Calculated properties

rhombohedral ordered Mg1.5Zn0.5Pt3Si in R3m, rhombohedral was studied in HSE06, where its calculated energy band gap equals 0.00 eV.
Within r2SCAN, the (100) facet of tetragonal Co3Ga in I4/mmm, tetragonal (7.2 Å film) is found to have a work function Φ of 4.36 eV.
Within r2SCAN+D3(BJ)-ATM, the (010) facet of orthorhombic InAl2P2Sb in Imm2, orthorhombic (12.4 Å film) is found to have a surface energy γ of 0.83 J m-2.
Sn substituting for Sb in Al2PSb in I-42d (1 in 16) was studied in rev-vdW-DF2 (remark: doubtful: the moment doesn't fit the electron count, so bands are partly filled on this k-mesh), where its calculated maximum bandgap in the neighbourhood of the Fermi energy equals 0.930 eV and its calculated energy gap between occupied and unoccupied states equals 0.000 eV.
Within LDA (VWN), a 2D sheet of trigonal Ge2Bi2S5 in P-3m1, trigonal (1 layer) is found to have a calculated smallest valence-to-conduction band gap at the same k-point of 0.800 eV.
Mo substituting for Bi in La2BiO2 in I4/mmm (1 in 5) was studied in r2SCAN, where its substitution energy equals 4.38 eV.
Within PBEsol, a Sb dopant on a Bi site (Sb_Bi) in rhombohedral CsRb2BiF6 in R3, rhombohedral (1 in 4) is found to have a calculated maximum bandgap in the neighbourhood of the Fermi energy of 4.168 eV and a calculated energy gap between occupied and unoccupied states of 4.168 eV.
Within r2SCAN, a neutral Se-on-Ti antisite (Se_Ti) (site 1 of 2) in hexagonal Ti4SnC2Se in P-6m2, hexagonal (32-atom cell) is found to have an average outward movement of the atoms coordinating the defect site of 0.113 angstrom and a largest displacement of a host atom of 0.120 angstrom.
Within HSE06, a sheet of NiS6F2 in C2/m (1 layer) (remark: not the ground state; doubtful: the k-points may have missed a band edge, or a crossing of bands) is found to have an E_vac − E_CBM of 3.87 eV.
Within PET-OMat-S (machine-learned potential), the (001) facet of tetragonal Ta2Nb2Mn in I4/mmm, tetragonal (8.1 Å film) is found to have a surface energy γ of 2.35 J m-2.
Within vdW-DF2, tetragonal Nb4WGe3 in I4/mcm, tetragonal (remark: doubtful: it includes the strain energy of another functional's geometry) is found to have a ΔHf of -0.10 eV/atom.
monoclinic Cu2ZnGa2Se2S3 in Cm, monoclinic was studied in PBEsol, where its ΔHf equals -0.57 eV/atom.